[MACE-MPA-0 (machine-learned potential)] Ti₂RuNiSb₂ (#122): lowest Γ-point phonon frequency excluding acoustic modes (imaginary reported as negative) = 104.7 cm⁻¹
[MACE-MPA-0 (machine-learned potential)] MgCoAgIn (#111): lowest Γ-point phonon frequency excluding acoustic modes (imaginary reported as negative) = 54.37 cm⁻¹
[PBEsol] ordered Ta₀.₅Nb₀.₅Mo (#47), -2% (010) biaxial strain: lowest Γ-point phonon frequency excluding acoustic modes (imaginary reported as negative) = 167.8 cm⁻¹
[PBEsol] RbTlLi₂Cd₂Te₄ (#21): lowest Γ-point phonon frequency excluding acoustic modes (imaginary reported as negative) = 12.24 cm⁻¹, mean electronic dielectric constant ε∞ = 8.361, orientationally averaged refractive index in the long-wavelength limit = 2.892
[PET-OMat-S (machine-learned potential)] Rh₄AuSn₃ (#123): lowest Γ-point phonon frequency excluding acoustic modes (imaginary reported as negative) = 75.95 cm⁻¹
[PBEsol] MgYNO (#29): lowest Γ-point phonon frequency excluding acoustic modes (imaginary reported as negative) = 127.9 cm⁻¹
[PBEsol] Na₃Ca₃Sb₂Bi (#189): lowest Γ-point phonon frequency excluding acoustic modes (imaginary reported as negative) = 63.58 cm⁻¹
[PBEsol] Ba3ZnSe4 (R-3c): lowest Γ-point phonon frequency excluding acoustic modes (imaginary reported as negative) = 53.24 cm⁻¹
[PBEsol] CsAlS2 (C2/c): lowest Γ-point phonon frequency excluding acoustic modes (imaginary reported as negative) = 36.45 cm⁻¹
[PBEsol] LiAs₃O₈ (#12): lowest Γ-point phonon frequency excluding acoustic modes (imaginary reported as negative) = 53.74 cm⁻¹, mean electronic dielectric constant ε∞ = 3.679, orientationally averaged refractive index in the long-wavelength limit = 1.918
[Stillinger-Weber (force field)] Cd₂ZnS₂Se (#156), under 3 GPa: lowest Γ-point phonon frequency excluding acoustic modes (imaginary reported as negative) = 73.94 cm⁻¹
[MACE-MPA-0 (machine-learned potential)] La₂Co₂Ga (#166): lowest Γ-point phonon frequency excluding acoustic modes (imaginary reported as negative) = 61.43 cm⁻¹
[r²SCAN] H8Zn3P2O12 (P21/c): lowest Γ-point phonon frequency excluding acoustic modes (imaginary reported as negative) = 68.72 cm⁻¹
[MACE-MPA-0 (machine-learned potential)] ZnSc2GeO6 (P4/mmm): lowest Γ-point phonon frequency excluding acoustic modes (imaginary reported as negative) = -291.9 cm⁻¹
[r2SCAN+D3(BJ)] C₂₄H₁₆ (#4), under 8 GPa (remark: doubtful: the cell isn't fully relaxed): lowest Γ-point phonon frequency excluding acoustic modes (imaginary reported as negative) = 47.33 cm⁻¹
[PBEsol] Ta₄Ti₃ (#191): lowest Γ-point phonon frequency excluding acoustic modes (imaginary reported as negative) = -32.96 cm⁻¹